Computed values

Formula & Symmetry & Case & Theory & Result \\
\hline
Ga5As2Sb3 & I-4m2 & - & r²SCAN & lattice constant a 4.210 Å; lattice constant c 29.70 Å \\
Al5PdY & P4/mmm & zinc substitutional on palladium, 1 in 4 & r²SCAN & lattice constant a 4.307 Å; lattice constant c 6.892 Å; mean distance from the doped site to its 8 nearest neighbours 2.573 Å; change in volume per atom 0.335 % \\